{"compound": "aluminum substituting for zirconium near the interface of amorphous ZrO2 on amorphous Al2O3", "system": "interface 1, depth 2.7 Å into a-ZrO2, 8 oxygen neighbors", "method": "r2SCAN meta-GGA", "remark": "one site in one model; a metastable level in HSE06; includes a wider rearrangement of the stack; involves a charge at which the stack's own anions bond to each other; the same calculation in HSE06 missed its lab check", "(+1/0) charge transition level above the a-ZrO2 VBM [eV]": 1.05}